The Zr_Mo defect in 2H-MoSe2 was studied in G0W0@r²SCAN + r²SCAN+rVV10 relaxation energies (remark: less sure for a partly filled d or f shell; not converged with the cell's size; not checked against measurements), where its (−/2−) charge transition level above the VBM equals 0.69 eV. Interstitial Ru in 4H-SiC (P63mc) was studied in r²SCAN with HSE06 band edges (remark: a lower state may be missing; less sure for a partly filled d or f shell; the host's gap may be too narrow), where its (−/2−) charge transition level above the VBM equals 2.58 eV and its (−/2−) charge transition level below the CBM equals 0.55 eV. Interstitial Ti in ZrO2 (Pca21) was studied in G0W0@r²SCAN + r²SCAN relaxation energies (remark: a lower state may be missing; less sure for a partly filled d or f shell; a charge may not be stable; the host's gap may be too narrow; not converged with the cell's size; not checked against measurements), where its (+/0) charge transition level above the VBM equals 4.20 eV. The C_i defect in orthorhombic GeSe was studied in r²SCAN+rVV10 with HSE06 band edges (remark: a charge may not be stable; a lower state may be missing), where its (2+/+) charge transition level above the VBM equals 0.23 eV and its (2+/+) charge transition level below the CBM equals 1.13 eV. Within DD-r²SCAN, B_Si–C_Si in low quartz (SiO2) (most stable configuration of each charge state) (remark: the pair may not be bound; its two charges lie on unlike sites or axes; not checked against measurements) is found to have a (0/−) charge transition level above the VBM of 4.99 eV, a pressure coefficient of the energy separation from the VBM up to the (0/-1) level of -235 meV/GPa and a rate of change with pressure of EC − ET for the (0/-1) level of 364 meV/GPa. Within DD-r²SCAN, C_B–V_B in c-BN (most stable configuration of each charge state) (remark: not checked against measurements) is found to have a (0/−) charge transition level above the VBM of 2.64 eV, a pressure coefficient of the energy separation from the VBM up to the (0/-1) level of 5 meV/GPa and a rate of change with pressure of EC − ET for the (0/-1) level of -1 meV/GPa. The Sr_Ge defect in zinc blende Ge0.5Si0.5 was studied in DD-RSH-CAM (remark: a charge may not be stable; not converged with the cell's size), where its (−/2−) charge transition level above the VBM equals 0.77 eV and its (−/2−) charge transition level below the CBM equals 0.23 eV. Within HSE06, the As_C defect in C (Fd-3m, cubic) (most stable configuration of each charge state) is found to have a (+/0) charge transition level above the VBM of 5.17 eV, a pressure coefficient of the energy separation from the VBM up to the (+1/0) level of 5 meV/GPa and a rate of change with pressure of EC − ET for the (+1/0) level of 1 meV/GPa. Experiment gives CdTe (F-43m) a defect level above the valence band of 147 meV, or 0.147 eV (for Cu, substitutional acceptor, photoluminescence) and a defect level above the valence band of 0.15 eV (for Cu, acceptor, photoluminescence). Within HSE06, the Cu_Cd defect in zinc blende CdTe (F-43m, cubic) (remark: spin-orbit coupling matters here, and is left out; less sure for a partly filled d or f shell; this method missed its lab check) is found to have a (0/−) charge transition level above the VBM of 0.25 eV and a (0/−) charge transition level below the CBM of 1.33 eV. Te adatom on free-standing monolayer 2H-WTe2 was studied in r²SCAN+rVV10 + SOC (remark: such values missed their lab check), where its (0/−) charge transition level above the VBM equals 1.38 eV, its (0/−) charge transition level below the CBM equals -0.53 eV and its defect level ε(0/-1) with respect to the vacuum level equals -3.21 eV. N on O's site in amorphous In-Ga-Zn oxide (In:Ga:Zn = 5:1:6) (at an O site originally bonded to Zn at 2.02 Å, Zn at 2.03 Å, In at 2.17 Å, In at 2.19 Å) was studied in HSE06 (remark: a learned potential made the glass; not checked against measurements, and a related check on crystals missed; one site in one model), where its (+/−) charge transition level above the VBM equals 1.75 eV. Within G0W0@r²SCAN + r²SCAN+rVV10 relaxation energies, the Rh_W defect in 2H-WS2 (P6_3/mmc, hexagonal) (remark: less sure for a partly filled d or f shell; not converged with the cell's size; not checked against measurements) is found to have a (+/0) charge transition level above the VBM of 0.12 eV and a (0/−) charge transition level above the VBM of 0.81 eV. Within HSE06, Se on O's site in monoclinic HfO2 (P21/c) (in its lowest form at each charge) (remark: not checked against measurements) is found to have a (2+/0) charge transition level above the VBM of 2.28 eV, a pressure coefficient of the energy separation from the VBM up to the (+2/0) level of -10 meV/GPa and a rate of change with pressure of EC − ET for the (+2/0) level of 10 meV/GPa. The Mn_Ga defect in α-Ga2O3 was studied in r²SCAN with HSE06 band edges (remark: less sure for a partly filled d or f shell; the host's gap may be too narrow; this method missed its lab check), where its (+/0) charge transition level above the VBM equals 3.04 eV, its (+/0) charge transition level below the CBM equals 1.60 eV, its (0/−) charge transition level above the VBM equals 3.75 eV and its (0/−) charge transition level below the CBM equals 0.89 eV. Interstitial B in rutile TiO2 (P42/mnm) was studied in r²SCAN with HSE06 band edges + a polaron self-interaction correction (remark: a lower state may be missing; the host's gap is unsure), where its (3+/2+) charge transition level above the VBM equals 3.23 eV and its (3+/2+) charge transition level below the CBM equals 0.15 eV. Within r2SCAN, interstitial Co in alpha-Al2O3 (R-3c) (net spin 0 μB at charge +3 and 1 μB at charge +2, in a metastable form at charge +2) (remark: this method missed its lab check) is found to have a (3+/2+) charge transition level above the VBM of 1.76 eV and a (3+/2+) charge transition level below the CBM of 5.39 eV.